DFT results

ThTi2O6 in C2/m (+3% uniaxial strain along [001]) was studied in DFT-LDA, where its computed smallest direct gap equals 3.143 eV. ScTaO4 in P21 (+4.5% biaxial strain in the (100) plane, other dimensions held) was studied in DFT (PBEsol), where its computed smallest direct gap equals 3.254 eV. Sc2AlN3 in P-3m1 was studied in hybrid DFT (HSE06), where its computed smallest direct gap equals 3.091 eV. Rb2TaNbO6 in P4/mmm (+5.4% shear strain between [110] and [001]) was studied in DFT-LDA, where its computed smallest direct gap equals 1.766 eV. Within GLLB-SC, GaBS2 in P-6m2 (-1.2% biaxial strain in the (0001) plane) is found to have a computed smallest direct gap of 3.625 eV. As measured, unstrained SiC (3C, F-43m) has a smallest direct gap of 6.0 eV (298 K). 8H-SiC in P63mc (-4.5% uniaxial strain along [0001], other dimensions held) was studied in GFN1-xTB (tight binding), where its computed smallest direct gap equals 2.846 eV. ordered In0.5Ga0.5S in P63mc was studied in PBE+D3(BJ), where its computed smallest direct gap equals 0.999 eV. Within DFT (r2SCAN), a sheet of BiTeI (+0.75% biaxial strain in its plane) is found to have a computed smallest direct gap of 2.136 eV.